First-principles data

When a substitutional N impurity at the As site (N_{As}) in cubic BAs (charge state q = 0) is calculated with HSE06, the direction-independent on-site spring constant k of nitrogen is 17.9 eV/Å².
When a substitutional N impurity at the C site (N_{C}) in 4H-SiC (4H, C(h) site, q = +1) is calculated with PBEsol, the direction-independent on-site spring constant k of nitrogen is 17.6 eV/Å².
When N in an interstitial position (N_{i}) in α-Al2O3 in R-3c, no. 167 (defect charge of -3) is calculated with r²SCAN, the N self-force constant along the softest principal axis is 16.3 eV/Å², the middle eigenvalue of the on-site force-constant matrix of N is 27.3 eV/Å² and the on-site IFC of N (stiffest axis) is 35.6 eV/Å².
We ran r²SCAN on a substitutional N impurity at the O site (N_{O}) in corundum-type Ga2O3 (defect charge of -1) and found that its N self-force constant along the softest principal axis is 13.8 eV/Å², its middle eigenvalue of the on-site force-constant matrix of N is 24.8 eV/Å² and its on-site IFC of N (stiffest axis) is 31.0 eV/Å².
When a substitutional N impurity at the O site (N_{O}) in cubic In2O3 (uncharged, spin magnetic moment 1 μ_B) is calculated with HSE06, the N self-force constant along the softest principal axis is 6.4 eV/Å², the middle eigenvalue of the on-site force-constant matrix of N is 10.4 eV/Å² and the on-site IFC of N (stiffest axis) is 18.8 eV/Å².
When N in an interstitial position (N_{i}) in cubic diamond (C) (uncharged, spin magnetic moment 1 μ_B) is calculated with r²SCAN, the N self-force constant along the softest principal axis is 11.4 eV/Å², the middle eigenvalue of the on-site force-constant matrix of N is 69.8 eV/Å² and the on-site IFC of N (stiffest axis) is 108 eV/Å².
We ran PBEsol on N in an interstitial position (N_{i}) in diamond cubic Si (defect charge of +1) (remark: from a small supercell, whose images affect the defect strongly; rough, as an atom is too loosely held to be harmonic) and found that its N self-force constant along the softest principal axis is 2.8 eV/Å², its middle eigenvalue of the on-site force-constant matrix of N is 27.3 eV/Å² and its on-site IFC of N (stiffest axis) is 27.4 eV/Å².